{"formula": "monoclinic Sc4GaN5", "sg": "#12", "xc": "GGA-PBE", "remark": "doubtful: it includes the strain energy of another functional's geometry", "formation energy [eV per atom]": -1.56}
{"formula": "ScAlN2", "sg": "C2/m", "xc": "DFT-LDA", "formation energy [eV per atom]": -1.92}
{"formula": "Cd4HgTe2Se3", "sg": "Cm", "xc": "GGA-PBEsol", "formation energy [eV per atom]": -0.41}
{"formula": "BiSbSe2Te", "sg": "C2/m", "case": "sheet, 1 layer", "xc": "vdW-DF-cx", "remark": "doubtful: it includes the strain energy of another functional's geometry", "formation energy [eV per atom]": -0.20}